Relaxed structures from a DFT study of Al on Sn's site in free-standing monolayer SnO

They can include metastable forms and reference structures, such as a clean host or a free molecule. Learned potentials proposed many of the starting structures, and made any amorphous part.

A slab (AlO50Sn49, charge +1), relaxed in rev-vdW-DF2:
100
Lattice="19.0771 0 0 0 19.0771 0 0 0 18" pbc="T T F"
Sn 16.868 1.964 7.451
Sn 2.208 17.114 7.454
Sn 17.084 5.862 7.913
Sn 1.992 13.216 7.914
Sn 13.28 1.662 8.036
Sn 2.018 1.819 7.995
Sn 1.727 5.634 7.983
Sn 13.47 5.758 7.953
Sn 5.596 9.305 7.996
Sn 9.536 9.537 8
Sn 13.477 9.771 7.996
Sn 5.605 13.319 7.954
Sn 17.347 13.442 7.984
Sn 17.054 17.255 7.995
Sn 5.795 17.414 8.038
Sn 5.715 5.615 8.095
Sn 9.691 5.738 8.059
Sn 1.814 9.418 8.091
Sn 17.262 9.66 8.092
Sn 9.382 13.337 8.059
Sn 13.358 13.461 8.095
Sn 5.882 2 8.224
Sn 9.583 1.982 8.171
Sn 9.492 17.095 8.172
Sn 13.192 17.076 8.225
O 18.682 1.559 8.476
O 0.39 17.515 8.476
O 16.982 3.727 8.659
O 2.093 15.35 8.662
O 15.404 1.494 8.973
O 1.636 3.627 9.041
O 13.516 3.636 9.045
O 13.488 7.801 9.012
O 5.587 11.276 9.013
O 5.56 15.441 9.049
O 17.435 15.447 9.043
O 3.672 17.58 8.977
O 3.615 5.55 9.128
O 7.731 5.75 9.131
O 7.548 9.372 9.107
O 11.525 9.703 9.106
O 11.342 13.325 9.132
O 15.457 13.525 9.127
O 9.538 0.001 9.236
O 3.878 1.949 9.23
O 18.852 5.593 9.222
O 11.724 5.76 9.228
O 1.729 7.474 9.23
O 9.703 7.654 9.228
O 17.133 7.703 9.194
O 1.942 11.375 9.194
O 9.37 11.42 9.228
O 17.344 11.604 9.231
O 7.352 13.317 9.231
O 0.222 13.484 9.221
O 15.194 17.126 9.232
Al 19.075 -0.001 9.297
O 11.447 1.915 9.347
O 15.273 5.744 9.256
O 5.623 7.428 9.324
O 3.709 9.331 9.258
O 15.366 9.746 9.257
O 13.449 11.647 9.324
O 3.803 13.333 9.257
O 7.629 17.163 9.348
O 5.882 0.118 9.352
O 9.715 3.964 9.361
O -0.001 9.539 9.401
O 9.36 15.113 9.36
O 13.192 18.959 9.352
O 7.773 2.07 9.46
O 5.75 3.902 9.505
O 13.322 15.173 9.505
O 11.302 17.007 9.462
O 1.61 0.584 9.767
O 17.463 18.489 9.767
Sn 18.803 3.538 10.045
Sn 0.271 15.539 10.046
Sn 15.333 3.7 10.173
Sn 3.743 15.377 10.176
Sn 11.624 7.74 10.312
Sn 7.45 11.335 10.313
Sn 3.732 3.798 10.434
Sn 11.65 3.849 10.421
Sn 3.683 7.448 10.415
Sn 7.66 7.582 10.373
Sn 15.256 7.742 10.363
Sn 3.819 11.336 10.363
Sn 11.413 11.493 10.372
Sn 15.391 11.629 10.415
Sn 7.425 15.229 10.422
Sn 15.341 15.277 10.434
Sn 7.703 0.024 10.541
Sn 3.651 0.09 10.47
Sn 7.779 3.975 10.549
Sn 18.971 7.541 10.454
Sn 0.105 11.537 10.454
Sn 11.295 15.101 10.549
Sn 15.423 18.988 10.469
Sn 11.372 19.054 10.541

A slab (AlO50Sn49, net moment 1 μB), relaxed in rev-vdW-DF2:
100
Lattice="19.0771 0 0 0 19.0771 0 0 0 18" pbc="T T F"
Sn 2.224 1.818 7.45
Sn 2.224 17.25 7.452
Sn 17.127 1.729 7.647
Sn 17.12 17.345 7.647
Sn 13.45 5.628 7.827
Sn 17.256 5.587 7.763
Sn 1.873 5.734 7.779
Sn 5.615 9.541 7.833
Sn 13.548 9.533 7.818
Sn 17.221 9.538 7.84
Sn 1.871 13.345 7.779
Sn 13.446 13.445 7.826
Sn 17.245 13.489 7.762
Sn 13.196 1.839 7.918
Sn 5.614 5.714 7.889
Sn 9.541 5.766 7.899
Sn 1.745 9.543 7.887
Sn 9.577 9.534 7.86
Sn 9.548 13.309 7.899
Sn 5.622 13.363 7.889
Sn 13.193 17.245 7.917
Sn 5.743 1.857 7.97
Sn 9.479 2.017 7.965
Sn 9.483 17.065 7.965
Sn 5.747 17.215 7.971
O 0.239 1.596 8.426
O 0.233 17.47 8.425
O 1.965 3.706 8.701
O 1.963 15.366 8.71
O 17.28 3.516 8.822
O 17.267 15.558 8.824
O 15.234 1.73 8.88
O 17.212 7.512 8.882
O 13.554 7.57 8.949
O 7.604 9.537 8.946
O 11.617 9.532 8.941
O 13.551 11.496 8.944
O 17.204 11.565 8.882
O 15.228 17.351 8.882
O 9.469 0.003 8.984
O 0.001 5.544 9.037
O 15.405 5.526 8.989
O 7.539 5.781 9.011
O 11.561 5.76 8.984
O 1.763 7.627 9.037
O 5.62 7.673 9.046
O 3.668 9.544 8.992
O 5.627 11.407 9.05
O 1.761 11.459 9.041
O 7.551 13.295 9.012
O 11.564 13.313 8.992
O 15.393 13.547 8.993
O 19.069 13.534 9.031
O 6.016 19.075 9.004
O 3.714 1.679 9.077
O 13.386 3.73 9.074
O 5.588 3.807 9.124
O 3.695 5.753 9.057
O 9.585 7.659 9.1
O 15.411 9.535 9.113
O 9.59 11.411 9.097
O 3.7 13.324 9.05
O 5.597 15.266 9.129
O 13.38 15.351 9.066
O 3.718 17.388 9.077
O 13.172 0.005 9.192
O 11.32 1.974 9.193
O 7.667 2.068 9.199
O 9.542 3.998 9.184
O 18.952 9.542 9.186
O 9.55 15.081 9.178
O 7.673 17.01 9.2
O 11.321 17.113 9.197
O 17.38 19.075 9.178
Al 0.142 19.072 9.277
Sn 0.14 3.489 9.934
Sn 0.133 15.586 9.934
Sn 15.368 3.642 10.117
Sn 15.359 15.435 10.117
Sn 15.279 0.002 10.214
Sn 3.663 3.728 10.161
Sn 15.39 7.532 10.159
Sn 19.003 7.524 10.218
Sn 3.701 7.649 10.212
Sn 11.588 7.643 10.158
Sn 7.569 7.676 10.192
Sn 3.704 11.434 10.212
Sn 7.576 11.399 10.192
Sn 11.589 11.425 10.157
Sn 15.384 11.54 10.158
Sn 18.998 11.558 10.218
Sn 3.667 15.344 10.162
Sn 7.67 0 10.296
Sn 11.289 0.005 10.324
Sn 7.571 3.938 10.307
Sn 11.467 3.903 10.287
Sn 7.581 15.139 10.307
Sn 11.47 15.177 10.286
O 1.399 19.067 10.449
Sn 3.444 19.073 10.55

A slab (AlO50Sn49, charge -1), relaxed in r2SCAN+rVV10:
100
Lattice="18.7767 0 0 0 18.7767 0 0 0 18" pbc="T T F"
Sn 1.968 1.304 7.411
Sn 17.092 1.813 7.489
Sn 2.165 16.924 7.5
Sn 13.25 1.852 7.716
Sn 9.303 2.064 7.722
Sn 9.318 5.496 7.818
Sn 13.389 5.496 7.775
Sn 17.093 5.735 7.812
Sn 13.174 9.281 7.833
Sn 13.015 13.146 7.839
Sn 16.801 13.197 7.822
Sn 9.393 16.972 7.805
Sn 13.014 17.026 7.842
Sn 5.389 1.738 7.859
Sn 5.35 5.538 7.874
Sn 1.791 5.666 7.933
Sn 9.404 9.173 7.86
Sn 5.633 9.328 7.869
Sn 16.898 9.537 7.893
Sn 1.839 9.556 7.938
Sn 9.403 13.104 7.881
Sn 5.771 13.167 7.918
Sn 16.801 16.937 7.879
Sn 5.588 16.972 7.944
Sn 1.99 13.24 7.95
O 0.051 1.201 8.564
O 17.196 3.595 8.621
O 0.259 16.815 8.637
O 11.281 2.091 8.736
O 9.383 0.213 8.816
O 15.395 1.601 8.808
O 7.413 2.036 8.844
O 11.439 5.457 8.782
O 1.736 3.75 8.927
O 7.277 5.491 8.901
O 9.427 11.099 8.943
O 13.046 11.187 8.934
O 18.654 13.255 8.933
O 9.444 15.04 8.936
O 13 15.084 8.941
O 16.718 15.103 8.898
O 5.758 0.012 9.034
O 13.057 0.165 8.979
O 5.262 3.596 9.003
O 13.477 3.609 8.967
O 15.319 5.537 9.006
O 13.309 7.333 8.961
O 5.519 7.476 9.044
O 16.969 7.645 8.988
O 11.299 9.14 9.018
O 7.572 9.179 9.035
O 3.744 9.46 9.029
O 5.792 11.167 9.024
O 14.852 13.176 9.008
O 7.643 16.964 9.046
O 14.836 17.006 8.99
O 3.399 1.504 9.071
O 9.393 7.224 9.071
O 1.77 7.653 9.073
O 14.989 9.395 9.059
O 18.736 9.61 9.107
O 16.778 11.377 9.09
O 4.005 13.128 9.092
O 11.217 13.088 9.129
O 5.747 15.111 9.069
O 3.647 16.949 9.147
O 11.187 17.04 9.093
O 9.337 3.828 9.176
O 3.579 5.665 9.154
O 1.91 11.408 9.195
O 7.615 13.118 9.155
O 18.71 5.681 9.272
O 1.98 14.696 9.451
Al 0.088 18.438 9.492
O 17.102 18.166 9.617
Sn 15.341 3.555 10.007
Sn 7.551 0.128 10.114
Sn 11.203 0.225 10.077
Sn 0.026 3.648 10.082
Sn 7.317 3.711 10.148
Sn 11.35 3.734 10.085
Sn 11.363 7.261 10.109
Sn 0.05 15.141 10.125
Sn 14.898 15.084 10.127
Sn 3.457 3.485 10.165
Sn 7.425 7.327 10.169
Sn 15.122 7.465 10.169
Sn 3.67 7.557 10.236
Sn 7.595 11.137 10.199
Sn 11.25 11.134 10.168
Sn 3.862 11.298 10.245
Sn 14.904 11.303 10.189
Sn 18.73 11.483 10.238
Sn 7.608 15.103 10.214
Sn 11.217 15.077 10.193
Sn 15.133 18.759 10.239
Sn 18.749 7.673 10.277
Sn 3.856 15.043 10.329
O 1.388 18.508 10.589
Sn 3.398 18.658 10.573

A slab (AlO50Sn49, charge -1), relaxed in rev-vdW-DF2:
100
Lattice="19.0771 0 0 0 19.0771 0 0 0 18" pbc="T T F"
Sn 1.994 1.283 7.377
Sn 17.388 1.853 7.462
Sn 2.203 17.175 7.483
Sn 13.473 1.913 7.705
Sn 9.456 2.128 7.698
Sn 5.47 1.756 7.845
Sn 5.423 5.634 7.847
Sn 9.457 5.591 7.807
Sn 13.619 5.598 7.768
Sn 17.383 5.855 7.782
Sn 9.555 9.317 7.848
Sn 13.381 9.423 7.817
Sn 5.743 9.503 7.839
Sn 13.208 13.362 7.818
Sn 17.055 13.421 7.802
Sn 9.563 17.28 7.788
Sn 13.223 17.342 7.829
Sn 1.834 5.786 7.899
Sn 17.17 9.728 7.864
Sn 1.885 9.753 7.9
Sn 9.571 13.332 7.869
Sn 5.9 13.41 7.907
Sn 2.038 13.491 7.934
Sn 17.054 17.203 7.872
Sn 5.689 17.262 7.947
O 0.055 1.161 8.524
O 17.508 3.667 8.588
O 0.272 17.077 8.62
O 11.473 2.17 8.708
O 9.549 0.261 8.798
O 15.678 1.637 8.792
O 7.525 2.088 8.814
O 11.626 5.555 8.759
O 1.764 3.826 8.876
O 7.371 5.576 8.882
O 9.591 11.277 8.922
O 13.235 11.355 8.91
O 18.952 13.49 8.894
O 9.62 15.31 8.911
O 16.946 15.34 8.889
O 13.199 15.352 8.905
O 13.272 0.211 8.983
O 5.317 3.648 8.978
O 13.723 3.689 8.973
O 15.603 5.645 8.998
O 13.539 7.449 8.973
O 5.609 7.614 9.008
O 1.808 7.82 9.036
O 17.261 7.803 8.952
O 7.699 9.335 9.034
O 11.476 9.265 9.011
O 3.826 9.647 8.994
O 15.232 9.56 9.037
O 5.913 11.374 9.002
O 15.054 13.385 9.001
O 7.797 17.271 9.043
O 15.065 17.306 8.988
O 5.853 0.023 9.06
O 3.424 1.511 9.06
O 3.632 5.782 9.143
O 9.528 7.331 9.075
O 19.045 9.81 9.071
O 17.038 11.585 9.091
O 11.401 13.309 9.14
O 4.1 13.373 9.075
O 5.88 15.379 9.076
O 3.706 17.208 9.142
O 11.375 17.355 9.098
O 9.48 3.906 9.185
O 1.962 11.619 9.176
O 7.771 13.35 9.161
O 19.028 5.809 9.254
O 2.018 14.907 9.502
Al 0.086 18.707 9.483
O 17.391 18.421 9.639
Sn 15.62 3.63 9.998
Sn 7.688 0.158 10.113
Sn 11.39 0.272 10.076
Sn 3.493 3.533 10.144
Sn 0.046 3.76 10.066
Sn 7.417 3.778 10.138
Sn 11.527 3.818 10.081
Sn 11.542 7.374 10.112
Sn 15.109 15.333 10.12
Sn 0.055 15.387 10.127
Sn 15.405 0.002 10.241
Sn 7.527 7.449 10.162
Sn 15.392 7.607 10.162
Sn 3.735 7.709 10.213
Sn 7.733 11.329 10.195
Sn 11.429 11.314 10.164
Sn 3.942 11.505 10.228
Sn 15.129 11.49 10.182
Sn 19.044 11.698 10.22
Sn 11.407 15.347 10.187
Sn 7.765 15.375 10.217
Sn 19.067 7.843 10.251
Sn 3.936 15.287 10.344
O 1.371 18.785 10.623
Sn 3.405 18.95 10.58
